[HSE] amorphous oxide of In and Ga in the atomic ratio 1:5, O vacancy holding one H (charge 0; as H on metal; the missing O was bonded to 3 Ga; nearest metals Ga at 1.8 Å, Ga at 2.1 Å, Ga at 2.3 Å, Ga at 3.2 Å and Ga at 3.3 Å) (remark: not checked against measurements; a learned potential made the glass; it may ionize in a larger cell): E(q) − [E(q+1) + E(q−1)]/2 (positive means charge state q is never stable) = 0.76 eV
[r²SCAN] amorphous InGaZnO4 of low density (5.24 g/cm³), O atom (bonded to 1 In and 3 Zn; 2.90 Å from the defect) at an O vacancy holding one H (charge -1; as H on metal; the missing O was bonded to 1 In, 1 Ga and 1 Zn; nearest metals Ga at 1.7 Å, Zn at 1.9 Å, Zn at 2.9 Å, In at 3.2 Å and In at 3.6 Å) (remark: not checked against measurements; a learned potential made the glass; it may ionize in a larger cell; metals trap two of the electrons, and in HSE06 such forms are almost never as stable as charge +1; without the cell's charged background, about 0.2 eV higher per unit of positive charge; with the core hole its sign may differ): O 1s binding energy shift without final-state effects, relative to the O average in the defect-free film = 0.36 eV, initial-state ΔBE(O 1s) vs. the same atom without the defect = 0.10 eV
[r2SCAN+rVV10] FSG (SiOF) with 7 at.% F (modeled as Si36F8O68), reaction Si-F + NH3 → Si-NH2 + HF of one molecule with one Si-F bond, at one 1.58 Å bond picked as typical, with the attacked Si bonded to F at 1.58, O at 1.61, O at 1.61 and O at 1.61 Å, and the leaving F to 1 Si, in the product (remark: the glass is a bond-switching model): separation between the Si under attack and the incoming molecule's N = 1.68 Å
[LDA] 4-formula-unit SrTiO3 perovskite supercell with 1 Zr substituted for Ti, (111) film at -2% biaxial strain, space group P1 (remark: not checked against measurements; for one orientation of the dopants): calculated E_g = 2.1 eV
[r2SCAN+rVV10] bare Mo(110) slab, MoCl5 adsorbed on a full inhibitor layer of butyl(dimethylamino)dimethylsilane (bound by SiMe2(nBu)(NMe2) → SiC8H20N* + ½ H2; 2.0 per nm²), 1.54 nm² cell (remark: the adsorbed precursor is ionized, so this holds only at about one per cell): closest Cl···H contact, Cl of the molecule to H of an inhibitor = 2.48 Å, h(Mo) of the precursor above the uppermost heavy atom of the unperturbed layer = -0.4 Å, net Bader charge on the adsorbed molecule = -0.90 e
[HSE06 on r2SCAN geometries] amorphous In-Ga-Zn oxide (In:Ga:Zn = 2:2:1), O atom (bonded to 2 In and 2 Ga at 1.89 to 2.39 Å), defect-free, quenched sample 2 (remark: such values missed their lab check; a learned potential made the glass): ¹⁷O quadrupolar coupling constant C_Q = 2.90 MHz
[r²SCAN] MoSi2 (No. 139), C11b structure, in tension along [110], other stresses relaxed (remark: past the first instability in r2SCAN): stiffness of the softest long-wavelength acoustic mode at a tensile strain of 12.5% = 94.8 GPa, stiffness of the softest long-wavelength acoustic mode at a tensile strain of 15% = -3.3 GPa, stiffness of the softest long-wavelength acoustic mode at a tensile strain of 17.5% = 12.3 GPa
[r2SCAN+rVV10] amorphous Al2O3 bearing 7.2 fluorine atoms per square nanometer, surface Al atom (bonded to F and 3 O; 1.6 Å below the adsorbate-free surface's top heavy atom) beside intact adsorbed aniline, coverage 0.90 per nm² (remark: one small patch, and a learned potential made the glass; the surface is metastable, as it has a lower form; a bond of the surface opens): Al–F bond length = 1.66 Å, smallest bonded Al–O distance = 1.76 Å, length of the longest aluminum–oxygen bond = 1.85 Å
[LAK with a full core hole on r2SCAN geometries] amorphous In-Ga-Zn oxide (In:Ga:Zn = 1:3:2), O atom (of a hydroxyl; neighbours Ga at 2.05 Å (which has 5 O), In at 2.28 Å (5 O), In at 2.34 Å (6 O); H at 0.991 Å; 0.99 Å from the defect) at interstitial H (charge +1; as a hydroxyl; nearest metals Ga at 2.4 Å, Zn at 2.6 Å, In at 2.6 Å, Ga at 2.7 Å and Zn at 2.9 Å), 1 eV broadening, energy scale calibrated to ZnO's measured peak (remark: such values missed their lab check; a learned potential made the glass): O K-edge absorption onset at a cross section of 0.25 Mb = 533.49 eV, intensity-weighted mean energy of the O K-edge absorption (528–548 eV) = 539.40 eV, energy of the 1st of 3 peaks in the oxygen K-edge X-ray absorption spectrum = 536.6 eV, O K-edge photoabsorption peak location (no. 2 of 3) = 538.9 eV, oxygen K-edge NEXAFS peak position (3rd peak out of 3) = 541.8 eV
[scalar-relativistic CCSD(T)] single gas-phase pair of neutral P and Xe atoms, lowest electronic state found, head-on collision, by centre-of-mass energy (remark: not checked against measurements): r_min at 1 eV = 2.730 Å, r_min at 3 eV = 2.135 Å, r_min at 10 eV = 1.755 Å, r_min at 30 eV = 1.460 Å, r_min at 100 eV = 1.130 Å, r_min at 300 eV = 0.832 Å
[B2GP-PLYP-D3(BJ)//ωB97X-D3(BJ)] dissociative (e,2e) reaction of gas-phase TiF(OH)2 leading to neutral Ti(OH)2 and the F⁺ ion (remark: not checked against measurements): reaction threshold energy from thermochemistry at 0 K = 23.69 eV
[r2SCAN+rVV10 with HSE06 band edges] alpha-SnO, titanium in an interstitial position (Ti_i), with the pure elements as reservoirs (remark: an unsure finite-size correction; a lower state may be missing; not checked against measurements): defect formation energy with E_F halfway between the VBM and CBM = 0.12 eV, favoured charge state with the Fermi energy at the middle of the band gap = 2 e
[HSE06 ΔSCF on r2SCAN+rVV10 geometries] hydroxylated anatase TiO2(001), with 4.7 terminal OH per nm², C atom (bonded to 3 H and Si; one of 3 alike) of intact adsorbed SiMe3(NMe2), coverage 0.78 per nm² (remark: its lab check passed, but had no case like this; the real surface's full reconstruction is left out; at best metastable, as a reacted form is lower): C 1s XPS binding energy referred to the vacuum level of the surface before adsorption and calibrated to a single measured peak = 289.34 eV
[rev-vdW-DF2] the reaction CCCCC* → CCCC* + C* on Ru(10-15): stretched C–C distance of the dissociating bond in the transition state = 1.96 Å, modulus of the imaginary harmonic frequency of the transition structure on a rigid slab = 420 cm-1, transition-state net Bader charge of the adsorbate = -1.86 e, ΔZPE‡ (forward) = -0.05 eV
[PBE0-D3(BJ)//ωB97X-D3(BJ)] the gas-phase dissociative electron attachment e⁻ + B(CH2tBu)Cl2 → BCl2⁻ + CH2tBu (remark: not checked against measurements): reaction threshold energy from thermochemistry at 0 K = 3.08 eV
[r2SCAN+rVV10] t-phase (P42/nmc) ZrO2 with Al dopants on 6.25% of cation sites and both compensating (1.56%) and uncompensated (1.56%) vacancies on the O sublattice, stress-free, one quasi-random Zr30Al2O62 cell: effective coordination number of Al = 4.0, mean bond length at Al sites = 1.823 Å, effective coordination number of Zr = 6.5, mean bond length at Zr sites = 2.147 Å, effective coordination number of O = 3.1, mean bond length at O sites = 2.117 Å